When GeLi2S2Se2Zn (C2) is calculated with r2SCAN+rVV10, the calculated density is 3.65 g/cm3, the energy above the convex hull of competing phases is 5 meV atom⁻¹ and the E_coh per atom is 3.53 eV atom⁻¹.
When VO2(B) (C2/m) is calculated with r2SCAN, the calculated density is 4.07 g/cm3, the energy above the convex hull of competing phases is -12 meV atom⁻¹, the E_coh per atom is 6.09 eV atom⁻¹ and the N(EF) is 0.30 per eV per atom. In experiments on VO2 (C2/m), the density is 4.05 g/cm³ (VO2(B)). In experiments on VO2 (P21/c), the cohesive energy is 5.96 eV per atom (heats of formation).
We ran r2SCAN on As2CdSi (Pna21) and found that its calculated density is 5.02 g/cm3, its energy above the convex hull of competing phases is -44 meV atom⁻¹ and its E_coh per atom is 3.07 eV atom⁻¹. When As2CdSi (chalcopyrite, I-42d) is measured, the density is 5.12 g/cm³ (298 K, X-ray).
When CoIr4Ni2OsPt2 (P4/mmm) is calculated with r2SCAN, the calculated density is 18.81 g/cm3, the energy above the convex hull of competing phases is 34 meV atom⁻¹, the E_coh per atom is 6.24 eV atom⁻¹ and the N(EF) is 0.86 per eV per atom.
When Zr2GeSiAsTe (P4/nmm) is calculated with r2SCAN, the calculated density is 6.73 g/cm3, the energy above the convex hull of competing phases is 55 meV atom⁻¹, the E_coh per atom is 5.02 eV atom⁻¹ and the N(EF) is 0.29 per eV per atom.
When Ag2AsCuO4 (P1) is calculated with r2SCAN, the calculated density is 6.44 g/cm3, the energy above the convex hull of competing phases is 71 meV atom⁻¹ and the E_coh per atom is 3.75 eV atom⁻¹.
When Ba3SSi4 (I4/mcm) is calculated with r2SCAN, the calculated density is 3.90 g/cm3, the energy above the convex hull of competing phases is -29 meV atom⁻¹ and the E_coh per atom is 4.44 eV atom⁻¹.
We ran r2SCAN on BaKPd6 (P-6m2) and found that its calculated density is 8.51 g/cm3, its energy above the convex hull of competing phases is 41 meV atom⁻¹, its E_coh per atom is 3.70 eV atom⁻¹ and its N(EF) is 0.93 per eV per atom.